Computed values

compound & case & method & remark & electric displacement field in the film's middle [μC/cm²] \\
\hline
MFM capacitor at 0 V (ferroelectric: tetragonal P4mm PbZr0.5Ti0.5O3 (001), both electrodes: Cr (001)) & 16 cation planes thick, ending in (Zr,Ti)O2 below and PbO above, ordered alloy, bcc Cr strained to fit the film, abrupt single-domain model, polarized toward the top interface & r2SCAN+rVV10 & not checked against measurements; sensitive to spin & 83.6 \\
a shorted capacitor of wurtzite ZnO (0001) between Hf-ended HfN(111) electrodes & 8 cation planes thick, rock-salt HfN strained to fit the film, single domain & r2SCAN+rVV10 & not checked against measurements; an interface reacted; sensitive to the k-mesh; a band edge is near the Fermi level in r2SCAN+rVV10, so carriers may spill into the film & 84.4 \\
MFM capacitor at 0 V (ferroelectric: tetragonal P4mm PbZr0.5Ti0.5O3 (001), both electrodes: Ag (001)) & 16 cation planes thick, ending in (Zr,Ti)O2 below and PbO above, ordered alloy, fcc Ag strained to fit the film, single domain, polarized toward the top interface & r2SCAN+rVV10 & not checked against measurements; sensitive to the k-mesh & 78.4 \\
shorted capacitor of tetragonal (P42/nmc) ZrO2 (100) between O-ended RuO2(100) electrodes & 8 cation planes thick, clamped to the polar phase's lattice, pseudocubic indices, fourfold axis in the plane along the polar phase's long axis, rutile RuO2 strained to fit the film, single domain & r2SCAN+rVV10 & not checked against measurements; an electrode reconstructed; an interface reacted; sensitive to spin & 0.3 \\